Calculated properties

formula & theory & remark & common logarithm of the unimolecular rate coefficient in the high-pressure limit (s⁻¹), 200 °C & common logarithm of the unimolecular rate coefficient in the high-pressure limit (s⁻¹), 300 °C & common logarithm of the unimolecular rate coefficient in the high-pressure limit (s⁻¹), 400 °C \\
\hline
the gas-phase reaction AlMe2(OiPr) → AlHMe2 + Me2CO & transition-state theory on PBE0-D3(BJ) & not checked against measurements; the saddle lies below the separated products & -2.0 & 0.9 & 2.8 \\
gas-phase reaction Ag(NEtMe) → Ag(NHMe) + C2H4 & transition-state theory on ωB97M(2)//PBE0-D3(BJ) & not checked against measurements; the program warned about an electronic state & -11.1 & -6.8 & -3.8 \\